{"formula": "amorphous InGaZnO4 (cooled at 3 K/ps)", "case": "Zn atom (neighbours O at 1.97, 2.01, 2.04 and 2.09 Å; H at 1.81 Å; nearest metal Ga at 2.97 Å; 1.81 Å from the defect) at interstitial H (charge -1; as H on metal; nearest metals Zn at 1.8 Å, Zn at 2.0 Å, Ga at 2.0 Å, Ga at 2.8 Å and Zn at 3.1 Å)", "xc": "HSE06 on r2SCAN geometries", "remark": "such values missed their lab check; a learned potential made the glass; usually not the lowest form at this charge; the sign means little, as η is near 1", "C_Q (e²qQ/h) of ⁶⁷Zn [MHz]": -7.1, "EFG tensor asymmetry": 1}
{"formula": "amorphous In-Zn oxide (In:Zn = 1:3)", "case": "Zn atom (bonded to 4 O; to 5 O without the defect; 2.07 Å from the defect) at an O vacancy (charge 0; the missing O was bonded to 1 In and 3 Zn; nearest metals Zn at 1.7 Å, In at 1.9 Å, Zn at 2.1 Å, Zn at 2.4 Å and Zn at 3.2 Å)", "xc": "r2SCAN", "remark": "such values missed their lab check; a learned potential made the glass; it may ionize in a larger cell; the sign means little, as η is near 1", "C_Q (e²qQ/h) of ⁶⁷Zn [MHz]": 25.0, "EFG tensor asymmetry": 0.90}
{"formula": "amorphous In-Zn mixed oxide with a molar In-to-Zn ratio of 1:1", "case": "Zn atom (bonded to 4 O; 2.95 Å from the defect) at an O vacancy holding two H (charge 0; as two H on metals; the missing O was bonded to 3 In and 1 Zn; nearest metals Zn at 1.9 Å, In at 2.1 Å, In at 2.2 Å, In at 2.7 Å and Zn at 3.2 Å)", "xc": "LAK on r2SCAN geometries", "remark": "such values missed their lab check; a learned potential made the glass", "C_Q (e²qQ/h) of ⁶⁷Zn [MHz]": 10.9}
{"formula": "amorphous multicomponent oxide with In, Ga and Zn cations in a mole ratio of 1:1:2", "case": "Zn atom (bonded to 4 O; 2.82 Å from the defect) at interstitial H (charge -1; as a hydroxyl; nearest metals In at 2.5 Å, In at 2.6 Å, In at 2.8 Å, Zn at 2.8 Å and Ga at 3.0 Å)", "xc": "HSE06 on r2SCAN geometries", "remark": "such values missed their lab check; a learned potential made the glass; metals trap two of the electrons, and in HSE06 such forms are almost never as stable as charge +1; includes a lasting rearrangement of the glass; the sign means little, as η is near 1", "C_Q (e²qQ/h) of ⁶⁷Zn [MHz]": 15.1}
{"formula": "amorphous Ga-Zn mixed oxide with a molar Ga-to-Zn ratio of 1:2", "case": "Zn atom (bonded to 3 O; to 4 O without the defect; 1.49 Å from the defect) at an O vacancy (charge 0; the missing O was bonded to 4 Zn; nearest metals Zn at 1.5 Å, Zn at 1.5 Å, Zn at 1.8 Å, Ga at 2.9 Å and Zn at 3.0 Å)", "xc": "HSE06 on r2SCAN geometries", "remark": "such values missed their lab check; a learned potential made the glass", "C_Q (e²qQ/h) of ⁶⁷Zn [MHz]": -7.9}
{"formula": "amorphous In-Ga-Zn oxide (In:Ga:Zn = 4:2:3)", "case": "Zn atom (bonded to 5 O; 3.45 Å from the defect) at an O vacancy holding one H (charge +1; as H on metal; the missing O was bonded to 2 In and 1 Ga; nearest metals Ga at 1.7 Å, In at 2.2 Å, In at 2.3 Å, Zn at 2.7 Å and Zn at 3.5 Å)", "xc": "LAK on r2SCAN geometries", "remark": "such values missed their lab check; a learned potential made the glass; the sign means little, as η is near 1", "C_Q (e²qQ/h) of ⁶⁷Zn [MHz]": 14.8}
{"formula": "amorphous multicomponent oxide with In, Ga and Zn cations in a mole ratio of 2:1:1", "case": "Zn atom (bonded to 4 O; 3.52 Å from the defect) at an O vacancy (charge 0; the missing O was bonded to 2 In, 1 Ga and 1 Zn; nearest metals Zn at 1.4 Å, In at 2.3 Å, In at 2.4 Å, Ga at 2.4 Å and Zn at 3.5 Å)", "xc": "LAK on r2SCAN geometries", "remark": "such values missed their lab check; a learned potential made the glass; it may ionize in a larger cell", "C_Q (e²qQ/h) of ⁶⁷Zn [MHz]": -21.7}
{"formula": "amorphous multicomponent oxide with In, Ga and Zn cations in a mole ratio of 1:1:4", "case": "Zn atom (bonded to 4 O at 1.86 to 2.03 Å), defect-free, quenched sample 2", "xc": "HSE06 on r2SCAN geometries", "remark": "such values missed their lab check; a learned potential made the glass", "C_Q (e²qQ/h) of ⁶⁷Zn [MHz]": -23.4}